{"compound": "CsZr28Se30", "space_group": "P-6", "method": "r²SCAN", "remark": "the magnetic order is undecided", "site magnetic moment (max.) [μ_B]": 0.13, "magnetization [T]": 0.02, "magnitude of the spin polarization at the Fermi level [%]": 8}
{"compound": "La47ScNi15N", "space_group": "Cm", "method": "r²SCAN", "ρ_calc [g cm⁻³]": 6.41, "energy relative to the most stable decomposition products [meV per atom]": 35, "cohesive energy per atom [eV per atom]": 4.30, "total density of states (TDOS) at EF [per eV per atom]": 1.00}
{"compound": "TlLu7Ge4O20", "space_group": "Pc", "system": "(11-1) surface", "method": "r²SCAN", "specific surface energy [J/m²]": 1.15}
{"compound": "scandium monogermanide", "space_group": "Cmcm", "method": "PBEsol", "incompressibility [GPa]": 99}
{"compound": "La6NiCu2Ge3", "space_group": "P21/m", "method": "r²SCAN", "remark": "the magnetic order is undecided", "site magnetic moment (max.) [μ_B]": 0.13, "magnetization [T]": 0.07, "magnitude of the spin polarization at the Fermi level [%]": 0.00}
{"compound": "Tl4Ca8FeTiNb10O39", "space_group": "P1", "method": "r2SCAN+U", "ρ_calc [g cm⁻³]": 5.24, "energy relative to the most stable decomposition products [meV per atom]": 36}
{"compound": "AlSi6C7H", "space_group": "P-3m1", "system": "orbitals: Al C H Si", "method": "r2SCAN+rVV10", "proportion of hydrogen s states at the bottom of the conduction band of a free-standing single layer [%]": 0.00, "proportion of silicon s states at the bottom of the conduction band of a free-standing single layer [%]": 0.00, "monolayer CBM Si(p) fraction [%]": 48}
{"compound": "Mn6Ge", "space_group": "C2/m", "method": "r²SCAN", "volume [Å³/atom]": 14.2}
{"compound": "Pb2SF2", "space_group": "I4/mmm", "method": "r2SCAN+rVV10", "theoretical energy band gap [eV]": 1.32}
{"compound": "dysprosium aluminate perovskite", "system": "(001) surface", "method": "r²SCAN", "specific surface energy [J/m²]": 1.88}
{"compound": "Ta2NiRhBe2", "space_group": "Cmcm", "method": "r²SCAN", "magnetic moment per atom [μ_B/atom]": 0.00}
{"compound": "H2SiCO", "space_group": "Pnma", "method": "r2SCAN+rVV10", "incompressibility [GPa]": 29}
{"compound": "BiTe3", "space_group": "Cmcm", "method": "r2SCAN+D4", "theoretical energy band gap [eV]": 0.00}
{"compound": "NaCu4Zn5Sn2", "space_group": "P4/mbm", "system": "(101) surface", "method": "r²SCAN", "specific surface energy [J/m²]": 0.77}
{"compound": "ScRe3N6", "space_group": "P6322", "system": "(11-23) surface", "method": "r²SCAN", "remark": "may be polar", "specific surface energy [J/m²]": 2.18}
{"compound": "Os3Ir2B", "space_group": "P-6m2", "system": "(0001) surface, slab: large", "method": "r²SCAN", "r2SCAN-calculated nitrogen adsorption energy ΔE_N [eV]": -1.25, "r2SCAN-calculated oxygen adsorption energy ΔE_O [eV]": -0.42, "E_ads(N) − E_ads(O) (r2SCAN) [eV]": -0.83}
{"compound": "Cu3Ta4O12", "space_group": "Im-3", "method": "r²SCAN", "incompressibility [GPa]": 225}
{"compound": "tau1-Fe3Al3Si2", "method": "r²SCAN", "ρ_calc [g cm⁻³]": 5.14, "energy relative to the most stable decomposition products [meV per atom]": 20, "cohesive energy per atom [eV per atom]": 4.52, "total density of states (TDOS) at EF [per eV per atom]": 0.23}
{"compound": "Ba6La3Cu6Ta3O25", "space_group": "Cmmm", "method": "r²SCAN", "ρ_calc [g cm⁻³]": 7.46, "energy relative to the most stable decomposition products [meV per atom]": 4, "cohesive energy per atom [eV per atom]": 5.91, "total density of states (TDOS) at EF [per eV per atom]": 0.07}
{"compound": "Ba2NdAg2", "space_group": "P4/mbm", "method": "PBEsol", "ρ_calc [g cm⁻³]": 6.39, "total density of states (TDOS) at EF [per eV per atom]": 1.06}
{"compound": "ZrPo3", "space_group": "P21/m", "method": "r2SCAN+D4", "energy of exfoliation [meV/Å²]": 18.9, "exfoliation energy excluding the vdW contribution [meV/Å²]": 7.8}
{"compound": "Al5As3S3", "space_group": "P21", "system": "germanium-on-arsenic substitution", "method": "the study of a defect (r2SCAN+rVV10, along one configuration coordinate)", "room-temperature linewidth of the acceptor emission band [eV]": 0.35, "defect electron-phonon coupling strength (Huang-Rhys S)": 9.4}
{"compound": "RbBe2I5", "space_group": "P31m", "method": "HSE06", "theoretical minimum vertical gap between the valence and conduction bands [eV]": 4.71}
{"compound": "HfIrSi", "space_group": "Pnma", "method": "r²SCAN", "volume [Å³/atom]": 15.7}
{"compound": "iron oxyfluoride", "space_group": "P2/m", "method": "r2SCAN+U", "theoretical minimum vertical gap between the valence and conduction bands [eV]": 0.95}
{"compound": "K2CoCr4O14·2H2O", "space_group": "P-1", "method": "r2SCAN+U", "remark": "the magnetic order is undecided", "site magnetic moment (max.) [μ_B]": 2.60, "magnetization [T]": 0.10, "energy change from FM to the most stable non-FM ordering [meV per magnetic atom]": 0.0}
{"compound": "Fe4Ga2B", "space_group": "I4/mcm", "method": "r²SCAN", "formation enthalpy [eV per atom]": -0.15}
{"compound": "Na23AuSi12O36", "space_group": "P1", "method": "HSE06", "formation enthalpy [eV per atom]": -2.37}
{"compound": "Sc3Ni2Ga9", "space_group": "Immm", "method": "r²SCAN", "magnetic moment per atom [μ_B/atom]": 0.00}
{"compound": "Ti3VPt4Si4", "space_group": "P-43m", "method": "r²SCAN", "ρ_calc [g cm⁻³]": 9.01, "energy relative to the most stable decomposition products [meV per atom]": 64, "cohesive energy per atom [eV per atom]": 5.94, "total density of states (TDOS) at EF [per eV per atom]": 0.10}
{"compound": "TbY3Al8", "space_group": "R3m", "method": "r²SCAN", "transport spin polarization (negative if minority spins dominate) [%]": 0.00, "smallest principal plasma frequency [eV]": 3.51, "max. eigenvalue of the ωp tensor [eV]": 3.56, "ρ × λ [10⁻¹⁶ Ω m²]": 18.1, "ρ × λ (best axis) [10⁻¹⁶ Ω m²]": 17.9, "product of bulk resistivity and mean free path along the least favourable axis [10⁻¹⁶ Ω m²]": 18.6}
{"compound": "BaFe(SO4)2", "space_group": "P-1", "method": "r2SCAN+U", "theoretical energy band gap [eV]": 3.49}